Computed values

gallium nitride (GaN), vacancy–iron complex (VGa–FeGa), total magnetic moment 5 μB for q = -1 and 6 μB for q = -2 by DD-r2SCAN (remark: may be a broken-symmetry spin state; the spin is unsure; such values missed their lab check) → emission width at 0 K (electron capture at charge -1) 0.40 eV, emission width at 0 K (hole capture at charge -2) 0.38 eV
bixbyite In2O3 [Ia-3], tellurium substituting for oxygen (TeO), total magnetic moment 0 μB for q = +4 and 1 μB for q = +3 by HISS (remark: it has rearranged away from the named sites; one charge is never the lowest (negative U); the host also self-traps holes; such values missed their lab check) → emission width at 0 K (hole capture at charge +3) 0.45 eV
monoclinic HfO2 [P2_1/c], vacancy–carbon complex (VO–CO), on O bonded to 4 Hf at 2.20 Å on average and O bonded to 3 Hf at 2.08 Å on average, magnetization 1 μB per cell at charge -1 and 0 μB per cell at charge -2, not the lowest-energy form at charge -2 by r²SCAN (remark: the host also self-traps holes; such values missed their lab check) → emission width at 0 K (hole capture at charge -2) 0.46 eV
Si, sulfur–germanium complex (SSi–GeSi), total magnetic moment 1 μB for q = +1 and 0 μB for q = 0 by HSE (remark: such values missed their lab check) → emission width at 0 K (electron capture at charge +1) 0.06 eV, emission width at 0 K (hole capture at charge 0) 0.06 eV